Simulation summary

[DFT (PBEsol)] Ir6Al2B in No. 225: theoretical energy band gap = 0.00 eV
[r2SCAN+SOC] Zr2AuZn in P4/mmm, (110) surface, 4.4 Å film: work function = 3.80 eV
[r2SCAN meta-GGA] Sc4Pt2CuZn in No. 12: unit cell dimension a = 8.024 Å, lattice constant b = 4.641 Å, cell length c = 8.019 Å, density = 8.233 g/cm³, average nearest-neighbour interatomic distance = 2.814 Å, average nearest-neighbor distance around Zn (CN = 8) = 2.861 Å
[DFT-LDA] AgIn3P2Te2 in No. 115: theoretical energy gap between occupied and unoccupied states = 0.000 eV
[HISS] Cu8Ni4InSn3 in No. 107: mean density of states in a window of roughly ±0.4 eV centred on EF = 0.300 states/eV per atom
[r2SCAN meta-GGA] (11-20) FeCo2Ni surface in No. 160, 4.9 Å thick: work function = 4.33 eV
[PET-OMat-S (machine-learned potential)] Ta2NbWS8 in Pmm2, neutral W-on-Ta antisite (site 2 of 2), 24-atom cell, from the pure elements (remark: doubtful: it includes the strain energy of another functional's geometry): E_f = 0.67 eV
[optB86b-vdW] InAl2PSb2 in No. 44: theoretical energy band gap = 0.87 eV
[r2SCAN meta-GGA] Fe13Ge3 in No. 221, cadmium substituting for germanium, 1 out of 6: unit cell dimension a = 5.808 Å, ⟨d⟩ from the doped site to its 8 NNs = 2.587 Å, relative change in mean atomic volume = 2.177 %
[MS1] Sc2Te3 in P21/m, (010) surface, 8.1 Å film: IP = 5.61 eV
[r2SCAN meta-GGA] Sr2CoReO6 in No. 14, nitrogen substituting for oxygen (site 1 of 3), 1 out of 24 (remark: not the ground state): unit cell dimension a = 5.596 Å, lattice constant b = 5.570 Å, cell length c = 9.625 Å, ⟨d⟩ from the doped site to its 2 NNs = 1.845 Å, relative change in mean atomic volume = 0.080 %
[r2SCAN meta-GGA] (110) MnPtCuAl surface in No. 216, 8.5 Å thick: theoretical energy band gap = 0.00 eV